Crystal & Symmetry & Case & Functional & Result & experiment \\
\hline
RbLiZn2O3 & P42/mnm & - & DFT (r2SCAN) & density 4.96 g/cm³; energy above competing phases -14 meV/atom; cohesive energy 3.65 eV/atom & - \\
Li$_2$HfTeO$_6$ & R3, no. 146 & - & DFT (r2SCAN) & density 6.52 g/cm³; energy above competing phases -9 meV/atom; cohesive energy 5.21 eV/atom & - \\
Ca$_4$Ni$_3$C$_5$ & C2/m, no. 12 & - & DFT (r2SCAN) & density 3.54 g/cm³; energy above competing phases -23 meV/atom; cohesive energy 5.29 eV/atom; states at Fermi level 0.20 per eV per atom & - \\
Fe$_9$Co$_7$ & Pm$\bar{3}$m, no. 221 & - & DFT (r2SCAN) & density 8.30 g/cm³; energy above competing phases -5 meV/atom; cohesive energy 4.90 eV/atom; states at Fermi level 0.21 per eV per atom & - \\
half-Heusler DyPtBi & - & - & revTPSS & density 12.79 g/cm³; states at Fermi level 0.02 per eV per atom & - \\
ZrNbCo4 & F-43m & - & DFT (r2SCAN) & density 8.64 g/cm³; energy above competing phases 83 meV/atom; cohesive energy 5.27 eV/atom; states at Fermi level 0.95 per eV per atom & - \\
ZnGaAsS & R3m, no. 160 & - & DFT (r2SCAN) & density 4.72 g/cm³; energy above competing phases 40 meV/atom; cohesive energy 3.21 eV/atom & - \\
Ca$_{13}$Ir$_2$ & P$\bar{1}$, no. 2 & - & DFT (r2SCAN) & density 2.61 g/cm³; energy above competing phases 17 meV/atom; cohesive energy 2.93 eV/atom; states at Fermi level 0.77 per eV per atom & - \\
Ca$_2$ScO$_3$ & Immm, no. 71 & - & DFT (r2SCAN) & density 3.79 g/cm³; energy above competing phases 92 meV/atom; cohesive energy 5.92 eV/atom; states at Fermi level 0.28 per eV per atom & - \\
LiAlSiO$_4$ & I$\bar{4}$, no. 82 & no spin & DFT (r2SCAN) & density 2.62 g/cm³; cohesive energy 6.00 eV/atom & LiAlSiO4 (eucryptite): density 2.66 g/cm³ (specific gravity, natural mineral) \\
CrAu$_3$ & Pm$\bar{3}$m, no. 221 & - & DFT (r2SCAN) & density 15.58 g/cm³; energy above competing phases 31 meV/atom; cohesive energy 3.47 eV/atom; states at Fermi level 0.31 per eV per atom & - \\
HfZr$_2$N$_4$ & I$\bar{4}$2d, no. 122 & - & DFT (r2SCAN) & density 8.99 g/cm³; energy above competing phases 72 meV/atom; cohesive energy 7.03 eV/atom & - \\
Ca$_6$Pd$_5$ & C2/m, no. 12 & - & DFT (r2SCAN) & density 4.59 g/cm³; energy above competing phases 49 meV/atom; cohesive energy 3.60 eV/atom; states at Fermi level 0.31 per eV per atom & - \\
CrTiTe$_4$ & C2/m, no. 12 & - & r2SCAN+rVV10 & density 6.27 g/cm³; energy above competing phases 14 meV/atom; cohesive energy 3.68 eV/atom; states at Fermi level 0.35 per eV per atom & - \\
L21 Rh$_2$MnSn & - & - & DFT (r2SCAN) & density 10.31 g/cm³; energy above competing phases -82 meV/atom; cohesive energy 4.94 eV/atom; states at Fermi level 0.29 per eV per atom & - \\
Cd11V(CN2)12 & C2/m & - & B3LYP & density 4.51 g/cm³; energy above competing phases 89 meV/atom & - \\